boundary diffusion of C in hcp Ru along the (10-13)[1-210] symmetric tilt boundary
functional: GGA-PBEsol
remark: the same calculation in r2SCAN missed its lab check
migration activation energy Em of the C interstitial along [1-210]: 1.82 eV
migration activation energy Em of the C interstitial along [30-3-2]: 2.79 eV

C interface diffusion at the Cu(111) ∥ TaN(0001) CSL interface (WC-type TaN, Ta termination), 4:3 surface unit cells, twist angle 30°, in-plane strain in TaN of -0.6% and -0.6%
functional: GGA-PBEsol
remark: the same calculation in r2SCAN missed its lab check; an idealized interface; some host atoms leave their sites in the lowest form
migration activation energy Em of the C interstitial along [-101]: 0.39 eV
migration activation energy Em of the C interstitial along [1-21]: 0.39 eV

C migration along the coincidence-lattice interface of Ir(111) with Si-terminated 3C-SiC(111), 4:3 surface unit cells, twist angle 30°, in-plane strain in SiC of 1.9% and 1.9%
functional: r2SCAN meta-GGA
remark: this method missed its lab check; an idealized interface
migration activation energy Em of the C interstitial along [-101]: 1.32 eV
migration activation energy Em of the C interstitial along [1-21]: 1.32 eV

C diffusion along the coincidence interface of Cu(111) with C-terminated 3C-SiC(-1-1-1), 13:9 surface unit cells, twist angle 13.9°, in-plane strain in SiC of -1.4% and -1.4%
functional: RPBE
remark: the same calculation in r2SCAN missed its lab check; an idealized interface
migration activation energy Em of the C interstitial along [-101]: 1.39 eV
migration activation energy Em of the C interstitial along [1-21]: 1.39 eV